{"compound": "intermetallic MnPd6Al", "space_group": "P4/mmm, No. 123", "system": "neutral Mn on the Pd site (next to 4 Mn and 8 Pd), 32-atom cell, from the pure elements", "method": "r²SCAN+rVV10", "remark": "doubtful: it includes the strain energy of another functional's geometry", "defect formation energy [eV]": -0.5}
{"compound": "Ba3MgTa2O9 (barium magnesium tantalum oxide)", "space_group": "P-3m1, No. 164", "system": "Hf at the Ta position, 1 in 6", "method": "DD-RSH-CAM", "remark": "doubtful: the run may have ended in a false, metastable or unconverged electronic or spin state", "theoretical widest gap near the Fermi level [eV]": 5.141, "theoretical gap between filled and empty levels [eV]": 0.000, "largest spin moment on one atom [μB]": 0.303}
{"compound": "(11-20) intermetallic SrZn3 surface", "space_group": "R-3m, No. 166", "system": "8.6 Å film", "method": "PBEsol", "density of states within about 0.2 eV of the Fermi level [states/eV per atom]": 0.497}
{"compound": "(001) intermetallic ZrAg4 surface", "space_group": "Immm, No. 71", "system": "14.5 Å film", "method": "SCAN+rVV10", "density of states within about 0.2 eV of the Fermi level [states/eV per atom]": 0.429}
{"compound": "IrRhZn4Si2", "space_group": "P-6m2", "system": "(11-20) surface, 6.0 Å film", "method": "r2SCAN", "remark": "doubtful: the cell's symmetry or starting geometry may have kept it from a lower structure", "work function [eV]": 4.8}
{"compound": "(11-20) intermetallic Pt3NiAl5 surface", "space_group": "P3m1, No. 156", "system": "8.3 Å film", "method": "HSE06", "remark": "doubtful: it includes the strain energy of another functional's geometry", "surface energy [J/m²]": 1.4}
{"compound": "Nb5Cu4Si4", "space_group": "I4/m", "system": "Ge substituting for Si, 1 in 12", "method": "HSE06", "substitution energy [eV]": 0.5}
{"compound": "LaCuIrGe2 (lanthanum copper iridium germanide)", "space_group": "I-4m2, No. 119", "system": "(100) surface plane, 6.3 Å film", "method": "BEEF-vdW", "remark": "doubtful: it includes the strain energy of another functional's geometry", "surface energy [J/m²]": 1.1}